Calculated properties

## monoclinic CuTe2Br in #14
HSE06 results
calculated minimum direct energy gap: 1.60 eV
observed: optical gap = 1.2 eV (single crystal, 298 K, spectral reflectance)